First-principles data

According to hybrid DFT (HSE06), Mg_{i} diffusion in cubic InP in F-43m, no. 216 (zinc-blende, doubly positive) has a migration barrier (in all three dimensions) of 1.02 eV.

At the RPA+ on r²SCAN's orbitals level, Mn migration by the interstitial mechanism in Si (diamond-cubic, charge +1, unpaired electrons: 4) (remark: r2SCAN's gap at that k-point is only 0.44 eV in one structure, and the RPA is unsure at small gaps) shows a migration barrier (in all three dimensions) of 0.66 eV.

According to HSE06 on a learned potential's paths, silver diffusion via vacancies in wurtz-stannite GaCd2AgS4 (ion charge: 1, path: the easiest) has a migration barrier of 1.27 eV.

At the CCSD(T) embedded in RPA+ level, Cu_{i} diffusion in TiO2 (anatase, doubly positive, unpaired electrons: 1) (remark: this method missed its lab check) shows a migration barrier (in all three dimensions) of 1.03 eV.

According to RPA+ on r²SCAN's orbitals, oxygen diffusion via vacancies in SnO2 (rutile, doubly positive) (remark: not checked against measurements) has a migration barrier (one hop, over the shortest distance, 2.61 Å) of 0.98 eV.

According to hybrid DFT (HSE06), Pt_{i} diffusion in tetragonal GeO2 in P42/mnm, no. 136 (rutile, doubly positive) has a migration barrier (along [0 0 1]) of 1.49 eV.

According to DFT (r2SCAN), B_{i} diffusion in GaN (wurtzite, singly positive) (remark: this method missed its lab check) has a migration barrier (within the (0 0 1) plane) of 1.42 eV.

According to RPA+ on r²SCAN's orbitals, Cr migration by the interstitial mechanism in Ga2O3 (β-phase, charge +3, unpaired electrons: 3) (remark: In r2SCAN a form with the displaced host atom further from the guest, or the host further rearranged, lies up to 0.3 eV below the lowest compact form; By the program's test, r2SCAN's top is a crossing of two electronic states, and not a smooth saddle; this method missed its lab check) has a migration barrier (along [0 0 1]) of 1.40 eV.

At the CCSD(T) embedded in RPA+ level, F_{i} diffusion in BN (zinc-blende, singly positive) (remark: r2SCAN's barrier changed by +0.38 eV from the smaller supercell to the larger, so it may not be converged in the cell's size; r2SCAN's value in the smaller cell, where this and the later corrections are taken, differs from the larger cell's by 0.23 eV; The program warned of gap_may_close; A doubles amplitude reaches 0.22, so one determinant may be a poor start; this method missed its lab check) shows a migration barrier (in all three dimensions) of 1.76 eV.

According to RPA+ on r²SCAN's orbitals, Cu_{i} diffusion in HfO2 (polar orthorhombic, singly positive) (remark: this method missed its lab check) has a migration barrier (along [0 0 1]) of 1.15 eV.

According to hybrid DFT (HSE06), N_{i} diffusion in Al2O3 (θ-phase, triply negative) (remark: this method missed its lab check) has a migration barrier (along [0 1 0]) of 1.53 eV.

At the DFT (r2SCAN) level, vacancy-assisted diffusion of substitutional calcium on indium sites in In2O3 (bixbyite, net charge -4) (remark: The guest and the vacancy have formal charges of one sign, so they may repel, and be kept together only by the definition; this method missed its lab check) shows a migration barrier (in all three dimensions) of 2.12 eV.